Simulation summary

L11 PtCu (R-3m), neutral platinum vacancy defect, 32-atom simulation cell
functional: PBE
mean outward shift of the defect site's first shell of neighbours: -0.049 Å
largest shift of a host atom: 0.057 Å

Ti8C5 (R-3m), neutral C vacancy (site 1 of 3), 26-atom cell
functional: PBEsol
mean outward shift of the defect site's first shell of neighbours: 0.056 Å
largest shift of a host atom: 0.059 Å

CdZnSnO4 (Imma), neutral oxygen vacancy defect (next to 2 Cd, 1 Sn and 1 Zn), 28-atom simulation cell
functional: PBEsol
mean outward shift of the defect site's first shell of neighbours: 0.012 Å
largest shift of a host atom: 0.423 Å

HfTiN (Cmmm), neutral titanium vacancy defect, 24-atom simulation cell
functional: PBEsol
mean outward shift of the defect site's first shell of neighbours: 0.030 Å
largest shift of a host atom: 0.132 Å

NiAsSe (P213), neutral selenium-on-nickel antisite, 24-atom simulation cell
functional: PBE
mean outward shift of the defect site's first shell of neighbours: 0.221 Å
largest shift of a host atom: 0.244 Å

PtAgCuZn (Pmm2), neutral Ag-on-Zn antisite, 32-atom cell
functional: r2SCAN
mean outward shift of the defect site's first shell of neighbours: 0.032 Å
largest shift of a host atom: 0.150 Å

sulphotsumoite (Bi3Te2S), neutral sulfur-on-bismuth antisite (next to 3 S), 36-atom simulation cell
functional: PBE+D3(BJ)
mean outward shift of the defect site's first shell of neighbours: -0.193 Å
largest shift of a host atom: 0.447 Å

ordered LiTa0.5Nb0.5O3 (R3), neutral niobium-on-lithium antisite (site 2 of 2), 40-atom simulation cell
functional: r2SCAN
mean outward shift of the defect site's first shell of neighbours: 0.007 Å
largest shift of a host atom: 0.234 Å